BaZnAlSi2 (100) [I-4m2] (thickness t = 4.4 Å) was studied in hybrid DFT (HSE06), where its density of states within about 0.2 eV of the Fermi energy equals 0.724 states/eV per atom.

Within DFT (r2SCAN), RuRhCoAl3 [P3m1] is found to have an enthalpy of formation of -0.8 eV atom⁻¹.